Computed values

Compound	Space group	Case	Theory	Remark	Result	measured
tetragonal MgGeO2	P4mm, no. 99	-	DFT-LDA	-	hole mass (harmonic mean over directions) 1.597 m_e	-
Zn3HgTe4	P63mc	-	DFT-LDA	-	hole mass (harmonic mean over directions) 0.152 m_e	-
orthorhombic ordered Sn0.25Ge0.25Si0.5O2	Pmmm, no. 47	+3% equibiaxial strain in (001)	r2SCAN meta-GGA	-	hole mass (harmonic mean over directions) 1.508 m_e	-
tetragonal ordered Sn0.5Si0.5O2	I41md, no. 109	+1.2% equibiaxial strain in (001)	DFT (PBEsol)	-	hole mass (harmonic mean over directions) 1.429 m_e; energy relative to the unstrained cell 2.568 meV/atom; mean in-plane stress, positive in tension 3.761 GPa	-
rhombohedral In5AlN6	R3, no. 146	ε_biax = -3.6% in the (0001) plane, all other strains zero	DFT (PBE)	-	hole mass (harmonic mean over directions) 0.152 m_e; mean in-plane stress, positive in tension -13.29 GPa	-
InAl3SbAs3	Cm	-	DFT (PBEsol)	-	hole mass (harmonic mean over directions) 0.161 m_e; shear modulus (Hill average) 32.91 GPa; Young's modulus (Hill average) 84.07 GPa; Poisson's ratio (Hill average) 0.277; Vickers hardness (empirical estimate) 4.969 GPa	-
P2SiWO8	Pm	-	rev-vdW-DF2	-	hole mass (harmonic mean over directions) 1.214 m_e	-
TaNbO5	Pm	+3% biaxial strain in the (001) plane	DFT (PBEsol)	doubtful	hole mass (harmonic mean over directions) 2.271 m_e; energy relative to the unstrained cell 34.63 meV/atom	-
h-BN	-	-1.5% equibiaxial strain in (0001)	GFN1-xTB (tight binding)	doubtful	hole mass (harmonic mean over directions) 1.216 m_e	-
monoclinic ordered GaP0.5As0.5	Cm, no. 8	uniaxial [001] strain of +1.6%, laterally clamped	DFT (PBEsol)	-	hole mass (harmonic mean over directions) 0.156 m_e; energy relative to the unstrained cell 2.029 meV/atom; uniaxial stress, positive in tension 2.077 GPa	-
orthorhombic Y2InN3	Immm, no. 71	-	DFT (PBEsol)	doubtful	hole mass (harmonic mean over directions) 0.556 m_e	-
triclinic H12CuSnN2O6	P-1, no. 2	+1.5% equibiaxial strain in (100)	rev-vdW-DF2	doubtful	hole mass (harmonic mean over directions) 3.570 m_e	-
ZrTiSnS6	-	sheet, on the lattice of ZrTiSnSe6	DFT (PBEsol)	-	hole mass (harmonic mean over directions) 0.409 m_e	-
Ga2AlB3N6	R3	at 3 GPa	r2SCAN+rVV10	-	hole mass (harmonic mean over directions) 1.087 m_e	-
triclinic ordered BaHf0.75Zr0.25S3	P-1, no. 2	-2% uniaxial deformation along [001]	r2SCAN meta-GGA	doubtful	hole mass (harmonic mean over directions) 0.421 m_e	-
orthorhombic ordered HfSn0.5Si0.5O4	Cmm2, no. 35	-1.5% equibiaxial strain in (010)	mBJ	-	hole mass (harmonic mean over directions) 2.463 m_e	-
monoclinic SnGeSiN4	Pm, no. 6	-	DFT (PBE)	doubtful	hole mass (harmonic mean over directions) 1.883 m_e	-
orthorhombic Zn3Ge3P4Cl4	Imm2, no. 44	-	vdW-DF	-	hole mass (harmonic mean over directions) 0.537 m_e	-
PX-phase PbTiO3	-	-2% uniaxial deformation along [001]	DFT (PBE)	-	hole mass (harmonic mean over directions) 1.281 m_e; energy relative to the unstrained cell 2.604 meV/atom; uniaxial stress, positive in tension -2.684 GPa	-
rutile HfO2	-	+3% uniaxial deformation along [110]	DFT (PBE)	-	hole mass (harmonic mean over directions) 2.244 m_e	-
trigonal Zn4Ta2O9	P-3c1, no. 165	ε_biax = +3% in the (10-10) plane, all other strains zero	DFT-LDA	doubtful	hole mass (harmonic mean over directions) 1.512 m_e; energy relative to the unstrained cell 21.93 meV/atom	-
monoclinic Y2GeSiO7	Cm, no. 8	-1% equibiaxial strain in (001)	WC	-	hole mass (harmonic mean over directions) 3.140 m_e	-
trigonal ordered ScIn0.5Ga0.5O3	P-3m1, no. 164	ε_biax = +1.6% in the (0001) plane, all other strains zero	PW91	-	hole mass (harmonic mean over directions) 0.649 m_e	-
monoclinic ordered In0.5Al0.5S0.75Se0.25	Pm, no. 6	+0.75% equibiaxial strain in (010)	DFT-LDA	-	hole mass (harmonic mean over directions) 0.539 m_e	-
monoclinic ordered ZnS0.6Se0.4	Cm, no. 8	-	r2SCAN meta-GGA	-	hole mass (harmonic mean over directions) 0.395 m_e	-
orthorhombic BaPbZr2O6	Pmm2, no. 25	-1.2% uniaxial deformation along [100]	DFT-LDA	doubtful	hole mass (harmonic mean over directions) 1.536 m_e	-
rhombohedral Zr3Si3N8	R3, no. 146	-	DFT-LDA	-	hole mass (harmonic mean over directions) 1.437 m_e	-
orthorhombic ordered Ge0.25Si0.75O2	Pmmm, no. 47	ε_biax = +2.4% in the (001) plane, all other strains zero	vdW-DF-cx	-	hole mass (harmonic mean over directions) 1.266 m_e; energy relative to the unstrained cell 22.23 meV/atom; mean in-plane stress, positive in tension 16.66 GPa	-
orthorhombic ZrSiO4	P21212, no. 18	-	r2SCAN meta-GGA	-	hole mass (harmonic mean over directions) 1.567 m_e	-
trigonal GeTiO4	P312, no. 149	-1% equibiaxial strain in (0001)	r2SCAN meta-GGA	doubtful	hole mass (harmonic mean over directions) 2.562 m_e	-
cubic BaTiO3	Pm-3m, no. 221	-1.5% equibiaxial strain in (001)	optB88-vdW	-	hole mass (harmonic mean over directions) 1.142 m_e; energy relative to the unstrained cell 6.455 meV/atom; mean in-plane stress, positive in tension -5.253 GPa	-
AlSb	-	+2.4% equibiaxial strain in (111)	RPBE	-	hole mass (harmonic mean over directions) 0.175 m_e	unstrained AlSb (F-43m): hole mass = 0.4 m_e (mean value)